formula, symmetry, system, method, strain perpendicular to the (001) plane [%]
BaSrHf2O6, P4/mmm, +1% (001) biaxial strain, GGA-PBE, -0.459
Hg2SnSe4, I-4, -2% (001) biaxial strain, DFT-LDA, 2.420
Hg2SSe, P-4m2, -0.5% biaxial strain in the (001) plane, GGA-PBE, 0.717
Ta5Ge3, I4/mcm, +1% (001) biaxial strain, r²SCAN, -0.823
NiAl2, I4/mmm, +1% (001) biaxial strain, GGA-PBEsol, -0.975
Sr2ZrRuO6, I4/m, +3% (001) biaxial strain, r²SCAN, -1.798
EuGaAl3, I-4m2, +2% (001) biaxial strain, GGA-PBEsol, -1.528
SnGeO2, P4/nmm, +3% (001) biaxial strain, r²SCAN+rVV10, -1.551
Ni3Cu3Sn2, Pmm2, +2.4% (001) biaxial strain, DFT-LDA, -2.812
tetragonal SrTiO3, I4/mcm, -1% (001) biaxial strain, GGA-PBE, 0.743
Pb2ZrTiO6, P4mm, +1.6% (001) biaxial strain, GGA-PBEsol, -2.168
TiNbRu4Al2, P4/mmm, -1% (001) biaxial strain, r²SCAN, 0.821